{"formula": "ordered ScTe₀.₇₅Se₀.₂₅", "sg": "Cmmm", "case": "+2.4% strain applied along the [100] axis", "xc": "r²SCAN", "longest center-to-vertex distance in the Sc coordination polyhedron [angstrom]": 3.137, "mean transverse strain ε_trans [%]": -0.816}
{"formula": "CuScBaSe₃", "sg": "Cmcm", "case": "+1.5% strain applied along the [100] axis", "xc": "r²SCAN", "longest center-to-vertex distance in the Sc coordination polyhedron [angstrom]": 2.783, "mean transverse strain ε_trans [%]": -0.373}
{"formula": "W₄CrSc", "sg": "Cm", "case": "6 GPa", "xc": "r²SCAN", "longest center-to-vertex distance in the Sc coordination polyhedron [angstrom]": 3.216, "dilatation ΔV/V [%]": -2.437}
{"formula": "LaYScGaC", "sg": "Pmmm", "case": "-0.8% biaxial strain in the (001) plane", "xc": "r²SCAN", "longest center-to-vertex distance in the Sc coordination polyhedron [angstrom]": 2.252, "strain along the (001) plane normal [%]": 0.426}
{"formula": "B-type scandium oxide", "case": "1.5 GPa", "xc": "HSE06", "longest center-to-vertex distance in the Sc coordination polyhedron [angstrom]": 2.355, "dilatation ΔV/V [%]": -0.776}
{"formula": "Al₄AgIrSc₂", "sg": "Amm2", "xc": "r²SCAN", "longest center-to-vertex distance in the Sc coordination polyhedron [angstrom]": 3.277}
{"formula": "Sc₆S₂Se₂Te₅", "sg": "C2/m", "case": "0.5 GPa", "xc": "HSE06+D3", "remark": "doubtful: the result may have an error that comes from the set-up or the analysis", "longest center-to-vertex distance in the Sc coordination polyhedron [angstrom]": 2.975}
{"formula": "Sn2BiScSe2S3", "sg": "Cm", "case": "+1.2% biaxial strain in the (001) plane", "xc": "HSE06", "longest center-to-vertex distance in the Sc coordination polyhedron [angstrom]": 2.908}
{"formula": "AlSc₂YN₄", "sg": "C2/m", "case": "+1% biaxial strain parallel to (010)", "xc": "r²SCAN", "longest center-to-vertex distance in the Sc coordination polyhedron [angstrom]": 2.404, "strain along the (010) plane normal [%]": -0.465}
{"formula": "CrB-type scandium monosilicide", "sg": "Cmcm", "case": "+2% biaxial strain parallel to (100)", "xc": "r²SCAN", "longest center-to-vertex distance in the Sc coordination polyhedron [angstrom]": 2.969, "strain along the (100) plane normal [%]": -1.331}
{"formula": "Sc₄N₂Te₃", "sg": "Pnma", "case": "+1.5% strain applied along the [100] axis", "xc": "HSE06", "longest center-to-vertex distance in the Sc coordination polyhedron [angstrom]": 2.106, "mean transverse strain ε_trans [%]": -0.397}